First-principles data

Compound	Space group	Case	Theory	Remark	Result
AlN(10-10) with 1 ML NH2 atop surface Al and 1 ML H atop surface N (one per site)	-	band of the bend of NH bonded to three Al (the 3rd highest in wavenumber of 4 such; one mode per cell) at the reacting site after the step N-H* + HfCl4 → N-HfCl3* + HCl, 0.9 nm² cell	HSE06-D3(BJ)	the product may have lower forms	harmonic frequency ω 975 1/cm
α-cristobalite SiO2(101) surface with 4.9 single silanol groups per nm²	-	band of the bend of OH bonded to Si (mixed with the Si-O stretch of OH bonded to Si; motion of the slab's own bonds; the lower in wavenumber of 2 such; one mode per cell) at the reacting site before the step O-MoCl4* + BEt3 → O-MoEtCl3* + BEt2Cl (earlier: MoCl5 binds at O-H and loses Cl as HCl), 1.6 nm² cell	rev-vdW-DF2	such values missed their lab check in r2SCAN+rVV10	harmonic frequency ω 874 1/cm
bare (0001)-oriented Ru	-	band of the symmetric Ru-Mo stretch of Mo bonded to three Cl and four Ru (mixed with the motion of the slab's own bonds; Mo-Cl stretch of Cl bonded to Mo and Ru; one mode per cell) at the reacting site after the step MoCl4* → MoCl3* + Cl* (earlier: MoCl5 dissociates at its bond to Cl), 1.0 nm² cell	r2SCAN+rVV10	such values missed their lab check in r2SCAN+rVV10; the product may have lower forms	harmonic frequency ω 310 1/cm
bare (111)-oriented Rh	-	band of the symmetric Rh-Ti stretch of Ti bonded to two Cl and four Rh (mixed with the symmetric Ti-Cl stretch of Cl bonded to Rh and Ti; one mode per cell) at the reacting site after the step TiCl3* → TiCl2* + Cl* (earlier: TiCl4 dissociates at its bond to Cl), 1.0 nm² cell	rev-vdW-DF2	such values missed their lab check in r2SCAN+rVV10; the product may have lower forms	harmonic frequency ω 329 1/cm
4H-SiC	P63mc	interstitial C next to interstitial O, 4H polytype, charge -1, Cs symmetry, local vibrational mode: the highest of 5 found about its light atoms, mainly a stretch of C-C	RPBE at r2SCAN's lattice	-	harmonic frequency ω 1380 1/cm
Ge(100)-(2×1), with one OH and one H on each dimer, and every OH on the same side of the row	-	band of the Ge-O stretch of OH bonded to Ge (2 modes per cell) at the reacting site after the step O-H* + HfCl4 → O-HfCl3* + HCl, 1.3 nm² cell	r2SCAN+rVV10	the product may have lower forms	intensity-weighted mean harmonic frequency 669 1/cm; harmonic frequency with H replaced by D 653 1/cm
hydroxylated α-Al2O3(0001) surface with 15.3 bridging OH groups per nm²	-	band of the rock of CH3 bonded to C (mixed with the C-C stretch of CH3 bonded to C; 2 modes per cell) at the reacting site after the step O-H* + Ru(EtCp)2 → O-Ru(EtCp)* + EtCpH, 1.4 nm² cell	rev-vdW-DF2	such values missed their lab check in r2SCAN+rVV10; the product may have lower forms	intensity-weighted mean harmonic frequency 1053 1/cm
otherwise H-covered Si(001)-2×1	-	band of the rock of GeH3 bonded to Ge (2 modes per cell) at the reacting site after the step Ge2H6(g) → Ge2H5* + H* (at the two atoms of one dimer (bare Si and bare Ge)), 2.4 nm² cell	DFT-PBEsol	the product may have lower forms	intensity-weighted mean harmonic frequency 436 1/cm
amorphous InGaZnO4 slab bearing 6.9 OH per square nanometer of surface	-	band of the bend of OH bonded to two Zn (the lower in wavenumber of 2 such; one mode per cell) at the reacting site before the step O-AlCl2* + H2O → O-AlCl(OH)* + HCl (earlier: AlCl3 monomer binds at O-H and loses Cl as HCl), 1.2 nm² cell	rev-vdW-DF2	such values missed their lab check in r2SCAN+rVV10; one small patch, and a learned potential made the glass	harmonic frequency ω 731 1/cm
fluorite CaF2	-	nearest-neighbor O_F–Na_Ca pair, charge +2, Cs symmetry, local vibrational mode: the highest of 2, mainly a stretch of F-O	PBEsol at r2SCAN's lattice	the structure may be metastable in r2SCAN; the structure changed as it relaxed	harmonic mode frequency ω (72-site supercell, Brillouin zone sampled at one point) 868 1/cm
HfO2(-111) (monoclinic, hydroxylated, terminal OH 2.3/nm², bridging OH 2.3/nm²)	-	band of the bend of OH bonded to two Hf (the 2nd highest in wavenumber of 3 such; one mode per cell) at the reacting site after the step O-H* + HfCl4 → O-HfCl3* + HCl, 1.3 nm² cell	r2SCAN+rVV10	such values missed their lab check in r2SCAN+rVV10; the product may have lower forms	harmonic frequency ω 934 1/cm; harmonic frequency with H replaced by D 673 1/cm
alpha-quartz GeO2	-	H_i, charge +1, C1 symmetry, local vibrational mode: the 2nd highest of 3, a bend or wag of H across its bond to O	RPBE at r2SCAN's lattice	-	harmonic frequency ω 1219 1/cm